## In₃NAs₂ (P3m1)
DFT-LDA results
mean density of states in a window of roughly ±0.2 eV centred on E_F: 0.133 states/eV per atom

## Co₄PtNi (P6/mmm)
r2SCAN meta-GGA results
mean density of states in a window of roughly ±0.2 eV centred on E_F: 0.717 states/eV per atom
spin polarization near the Fermi level: -63.39 %
largest local spin magnetic moment μ_spin: 2.103 μ_B

## LiCu₃ (Pmm2)
revTPSS results
mean density of states in a window of roughly ±0.2 eV centred on E_F: 0.330 states/eV per atom

## TiWN₂ (I4₁/amd)
r2SCAN+rVV10 results
mean density of states in a window of roughly ±0.2 eV centred on E_F: 0.531 states/eV per atom

## TaMoAu₂ (Pmmm), in the unit cell of TaMoIr₂
HSE06 hybrid DFT results
mean density of states in a window of roughly ±0.2 eV centred on E_F: 0.627 states/eV per atom
average v_F: 4.699 10⁵ m/s

## ZrAgCu (P-6m2)
DFT (PBEsol) results
mean density of states in a window of roughly ±0.2 eV centred on E_F: 0.660 states/eV per atom
average v_F: 4.630 10⁵ m/s
ħω_p (directional average): 5.020 eV
Drude plasma frequency for light polarized in the basal plane: 4.660 eV
ħω_p,c: 5.673 eV
direction-averaged resistivity scaling figure of merit (ρ_0λ): 10.45 10⁻¹⁶ Ω m²

## BaCaSiBi (Pmmm)
PBEsol+D3(BJ) results
mean density of states in a window of roughly ±0.2 eV centred on E_F: 0.538 states/eV per atom
average v_F: 6.903 10⁵ m/s

## YV₂Al₄ (I4/mmm)
HSE06 hybrid DFT results
mean density of states in a window of roughly ±0.2 eV centred on E_F: 0.392 states/eV per atom

## Ca₂AgCd (P4/mmm), in the unit cell of Ca₂AgIn
r2SCAN meta-GGA results
mean density of states in a window of roughly ±0.2 eV centred on E_F: 0.730 states/eV per atom
average v_F: 5.711 10⁵ m/s
ħω_p (directional average): 6.202 eV
Drude plasma frequency for light polarized in the basal plane: 6.309 eV
ħω_p,c: 5.984 eV
direction-averaged resistivity scaling figure of merit (ρ_0λ): 10.17 10⁻¹⁶ Ω m²

## TaPt₂ (Cmcm)
PBEsol+SOC results
mean density of states in a window of roughly ±0.2 eV centred on E_F: 0.438 states/eV per atom

## PdAuNiSn₂ (P3m1), +0.5% isotropic strain within the (10-10) plane
BLYP results
mean density of states in a window of roughly ±0.2 eV centred on E_F: 0.403 states/eV per atom

## SrScPd₂Al (I-4m2)
DFT-LDA results
mean density of states in a window of roughly ±0.2 eV centred on E_F: 0.681 states/eV per atom

## AgPt₂Zn (I-4m2)
TM results
mean density of states in a window of roughly ±0.2 eV centred on E_F: 0.543 states/eV per atom
average v_F: 4.734 10⁵ m/s

## WPtS₃Se (Cm)
optB88-vdW results
mean density of states in a window of roughly ±0.2 eV centred on E_F: 0.588 states/eV per atom

## TiZn₂Al (P4/mmm)
DFT (PBEsol) results
mean density of states in a window of roughly ±0.2 eV centred on E_F: 0.380 states/eV per atom
average v_F: 5.143 10⁵ m/s
G_H: 79.10 GPa
Young's modulus (Voigt–Reuss–Hill average): 193.4 GPa
C11: 202.1 GPa
C12: 73.79 GPa

## Hf₂Cu₂Si₂AsP (P4mm)
LAK results
mean density of states in a window of roughly ±0.2 eV centred on E_F: 0.150 states/eV per atom